* (20-1)-oriented Hf2NiGa3 surface (space group Cm, No. 8): r2SCAN (remark: on the first side of (20−1), with the saddle 0.88 eV below the gas) barrier to splitting gaseous CO in r2SCAN 0.00 eV
* (010)-oriented HfAs surface (space group Cmcm, No. 63): r2SCAN (remark: on (010)) barrier to splitting gaseous CO in r2SCAN 0.00 eV